With LDA, we obtain for InAl2P2As in #119 (-3% biaxial strain in the (110) plane) a calculated band gap of 1.19 eV. With r2SCAN+rVV10, we obtain for LuNi4Ge in #216 (on the lattice of LuNi4Sn) a calculated band gap of 0.00 eV. Calculations on Rb5NaO2Te in P4/mmm with LDA yield a calculated band gap of 0.58 eV. With HISS+SOC, we obtain for Cd2Mg2SeTe3 in #156 (+4.5% shear strain between [1-100] and [11-20]) a calculated band gap of 2.02 eV.